DFT results

Crystal, Symmetry, System, Theory, Remark, Result
gas-phase reaction SiF3(OEt) → SiF3(OH) + C2H4, -, -, ωB97M(2)//PBE0-D3(BJ), not checked against measurements, ΔH(298 K) of reaction 58.8 kJ/mol
non-crystalline Ga-Zn oxide of metal composition Ga:Zn = 1:5, -, "O atom (bonded to 1 Ga and 3 Zn; 2.80 Å from the defect) at an O vacancy (charge +2; the missing O was bonded to 4 Zn; nearest metals Zn at 2.3 Å, Zn at 2.7 Å, Zn at 2.8 Å, Zn at 3.4 Å and Zn at 3.7 Å)", r²SCAN, such values missed their lab check; a learned potential made the glass, oxygen-17 quadrupolar coupling C_Q 2.74 MHz; quadrupole asymmetry parameter η 0.25
gas-phase dissociation pyrazole → C3H3N2 (SMILES C1=C[N]N=C1) + H, -, -, PBE0-D3(BJ)//ωB97X-D3(BJ), not checked against measurements, bond dissociation energy D_0 4.62 eV
F-covered bixbyite In2O3(111) with 3.4 F atoms per nm², -, "reaction In* + 3 F* + 3 HCl(g) → In vacancy + InCl3(g) + 3 HF(g) at a top In atom (originally bonded to 3 O and 3 F), 1.78 nm² cell", rev-vdW-DF2//r2SCAN+rVV10, r2SCAN+rVV10 missed its lab check on which materials etch, "overall reaction energy, normalised to the number of atoms removed 3.78 eV"
amorphous Ga-Zn oxide (Ga:Zn = 1:2), -, "Zn atom (neighbours O at 1.92, 2.05, 2.10 and 2.12 Å; nearest metal Ga at 2.76 Å; 2.42 Å from the defect) at an O vacancy (charge +2; the missing O was bonded to 2 Ga and 2 Zn; nearest metals Ga at 2.1 Å, Zn at 2.4 Å, Zn at 2.8 Å, Ga at 3.0 Å and Zn at 3.4 Å)", r2SCAN ΔSCF, "not checked against measurements; a learned potential made the glass; includes a lasting rearrangement of the glass; without the cell's charged background, about 0.2 eV higher per unit of positive charge", XPS chemical shift ΔEb of the Zn 2p level relative to its mean in the defect-free film 0.54 eV
*HCO → *CO + *H on TaSi2(10-12) (Si-terminated), -, -, RPBE//rev-vdW-DF2, not checked against measurements, "reaction energy relative to isolated adsorbed species, without coadsorbate interactions -0.46 eV"
NbFCl2 + Cl channel of gas-phase NbFCl3 dissociation, -, -, r2SCAN-D4//ωB97X-D3(BJ), not checked against measurements, bond dissociation energy D_0 4.20 eV
"partially Br-substituted Si(100)-(2×1):H (one H per dimer atom, 0.8 H nm⁻² exchanged for Br)", -, "reaction H(surface) + 1/2 Br2(g) → Br(surface) + 1/2 H2(g), 1.18 nm² cell", r2SCAN+rVV10, this method missed its lab check on metals, mean energy of reaction for building up this coverage from zero -1.44 eV
S-on-W substitutional defect in suspended monolayer 2H-WS2 subjected to 4% equibiaxial tension, -, -, dielectric-dependent range-separated hybrid r2SCAN, such values missed their lab check, (0/1-) thermodynamic transition level above the valence band edge 1.59 eV; (0/1-) thermodynamic transition level below the conduction band edge 0.32 eV; ε(0/-1) vs. vacuum -4.58 eV
Cu, Fm-3m, "cleavage on the (110) plane, cut between atomic planes 1.26 Å apart", RPBE on rescaled r2SCAN geometries, not checked against measurements, "Griffith work of fracture after relaxation in a 1×1 in-plane cell (both fracture surfaces together) 2.63 J m⁻²; unrelaxed work of separation (both surfaces combined) 2.71 J m⁻²; ideal cleavage strength (rigid separation, estimated at the opening where the r2SCAN stress peaks) 17.5 GPa"
clean Ru(0001), -, "reaction Ti(NMe2)4 → C8H23N4Ti* + H* (by C-H scission; Ti(NMe2)4 = tetrakis(dimethylamido)titanium) at a full inhibitor layer of acetylacetone (enol) (bound by Hacac → C5H7O2* + ½ H2; 2.5 per nm²), 1.57 nm² cell, gas at 10 Pa", transition-state theory on rev-vdW-DF2//r2SCAN+rVV10, "not checked against measurements; the inhibitors move aside, over an unknown barrier; with estimated vibrations", "lg(k/s⁻¹) for the reaction starting from the adsorbed state, 250 °C -5.7"
(22-41)[1-100] symmetrical tilt boundary in hexagonal close-packed hafnium, -, -, LAK + Landauer transport, the same calculation in r2SCAN missed its lab check; may depend on the cell's size, specific resistance (resistance × area) 1.15 fΩ m²; 1 − T̄ (T̄ = mean electron transmission probability) 37.0 %; Landauer conductance per unit area 0.3218 ×10¹⁵ S/m²